DFT results

Task: estimate the rev-vdW-DF2 result for the band of the skeletal bend at N bonded to two C and two Ru (mixed with the rock of CH3 bonded to N; symmetric Ru-N stretch of N bonded to two C and two Ru; the highest in wavenumber of 3 such; one mode per cell) at the reacting site before the step NMe2* → NMe* + CH3* (earlier: NMe2 is adsorbed alone) on clean Ru(0001) surface (1.0 nm² cell) (remark: not checked against measurements).
Answer: infrared intensity (per cell, field normal to the surface) 0.1 km/mol

Q: What does PBEsol give for the band of the bend of OH bonded to Si (mixed with the motion of the slab's own bonds; one mode per cell) at the reacting site after the step O-H* + (O)2HfCl2* → (O)3HfCl* + HCl (earlier: HfCl4 binds at O-H and loses Cl as HCl, then the grafted group loses Cl as HCl to another O-H) on amorphous SiO2 with 4.1 OH per nm² (1.5 nm² cell) (remark: not checked against measurements; one small patch, and a learned potential made the glass; the product may have lower forms; less sure, as it couples to atoms that were held; rough, from few k-points)?
A: The infrared intensity (per cell, summed over both in-plane directions) is 270 km/mol.

Q: What does rev-vdW-DF2 give for the band of the twist of SiH2 bonded to two Ge (one mode per cell) at the reacting site before the step SiH2* → SiH* + H* (bridging neighbouring atoms of two dimers in one row (Ge and Ge)) on otherwise clean Si(001)-2×1 (2.4 nm² cell) (remark: not checked against measurements)?
A: The infrared intensity (per cell, field normal to the surface) is 0.0 km/mol.

Task: estimate the PBEsol result for the band of the O-H stretch of hydrogen-bonded OH bonded to two Hf (2 modes per cell) at the reacting site before the step O-H* + MoF6 → O-MoF5* + HF on hydroxylated monoclinic HfO2(-111), with 2.3 terminal OH and 2.3 bridging OH per nm² (1.3 nm² cell) (remark: not checked against measurements; other bonds also changed, which the equation doesn't show; rough, from few k-points).
Answer: infrared intensity (per cell, summed over both in-plane directions) 5000 km/mol

Task: estimate the rev-vdW-DF2 result for the band of the Si-N stretch of NH2 bonded to Si (the higher in wavenumber of 2 such; 2 modes per cell) at the reacting site after the step N-H* + Hf(NEtMe)4 → N-Hf(NEtMe)3* + HNEtMe on β-Si3N4(0001) with NH2 and NH coverages of 6.0 and 6.0 nm⁻² (1.5 nm² cell) (remark: not checked against measurements; the product may have lower forms).
Answer: infrared intensity (per cell, field normal to the surface) 11 km/mol

Q: What does rev-vdW-DF2 give for the band of the antisymmetric C-H stretch of CH3 bonded to Si (the lower in wavenumber of 2 such; 5 modes per cell) at the reacting site after the step SiMe3(NMe2) → SiMe3* + NMe2* on clean hexagonal La2O3(0001) (1.2 nm² cell) (remark: not checked against measurements; the product may have lower forms)?
A: The infrared intensity (per cell, field normal to the surface) is 12 km/mol.

Q: What does PBEsol give for the band of the umbrella of CH3 bonded to N (6 modes per cell) at the reacting site after the step S-H* + Hf(NMe2)4 → S-Hf(NMe2)3* + HNMe2 on Ge(100)-(2×1) surface made up of H–Ge–Ge–SH dimers with all SH groups on one side of the row (1.3 nm² cell) (remark: not checked against measurements; the product may have lower forms)?
A: The infrared intensity (per cell, field normal to the surface) is 5.6 km/mol.